Within r2SCAN, Cr replacing W at the coherent twin interface with (112) twin plane in W [Im3̄m] is found to have a magnetic moment of the chromium atom on the lattice site closest to the fault of 1.51 μB.